Within rev-vdW-DF2, the band of the bend of NH bonded to Hf and N (mixed with the twist of NH2 bonded to Hf and N; the higher in wavenumber of 2 such; one mode per cell) at the reacting site after the step O-HfCl3* + N2H4 → O-HfCl2(NHNH2)* + HCl (earlier: HfCl4 binds at O-H and loses Cl as HCl) on (101) surface of α-cristobalite SiO₂ with 4.9 Q³ silanols/nm² (slab model with a cell area of 1.6 nm²) (remark: such values missed their lab check in r2SCAN+rVV10; the product may have lower forms) is found to have a wave number (harmonic) of 1307 1/cm.
An O atom (of a hydroxyl; neighbours Ga at 2.02 Å (which has 5 O), In at 2.06 Å (5 O); H at 0.981 Å; 0.98 Å from the defect) at interstitial H (charge +1; as a hydroxyl; nearest metals Ga at 2.5 Å, Ga at 2.6 Å, Zn at 2.6 Å, In at 2.7 Å and Ga at 2.9 Å) in amorphous InGaZnO4 of low density (5.24 g/cm³) (1 eV broadening, energy scale calibrated to ZnO's measured peak) was studied in LAK with a full core hole on r2SCAN geometries (remark: not checked against measurements; a learned potential made the glass), where its maximum cross section σ_max of the sole O K-edge absorption peak equals 1.07 Mb.